an As dangling bond (backed by three Ga) with added OH near the interface of HfO2 on GaAs(110) (interface 2: lower (110) face of GaAs abutting HfO2, 1.1 Å into GaAs) was studied in DFT-r2SCAN (remark: one site in one model; the site was built around H, so may be tight; a lower structure may be missing; the passivant doesn't stay bonded at the defect; the defect moves or rebonds away from this site; its depth differs with its charge; not checked against measurements), where its Eb (positive if bound) relative to an isolated OH radical at fixed charge -1 equals 3.79 eV, its binding energy (positive if bound) relative to a free OH radical, Fermi level at the VBM of GaAs equals 3.79 eV, its energy to remove the bound OH as a free radical, with EF at mid-gap of GaAs equals 4.14 eV and its Eb(OH) relative to the isolated OH radical, Eb > 0 if bound, EF = EC of GaAs equals 4.56 eV.
Within DFT-HSE06, a Ga dangling bond (backed by two As and one O) with added OH near the interface of Al2O3 on Ga-terminated GaAs(001) (0.5 Å into the GaAs from interface 2, the lower cation-terminated (001) face of GaAs against Al2O3) (remark: one site in one model; the site was built around H, so may be tight; a lower structure may be missing; not checked against measurements) is found to have an Eb (positive if bound) relative to an isolated OH radical at fixed charge 0 of 4.17 eV, a binding energy (positive if bound) relative to a free OH radical, Fermi level at the VBM of GaAs of 3.31 eV, an energy to remove the bound OH as a free radical, with EF at mid-gap of GaAs of 3.93 eV and an Eb(OH) relative to the isolated OH radical, Eb > 0 if bound, EF = EC of GaAs of 3.97 eV.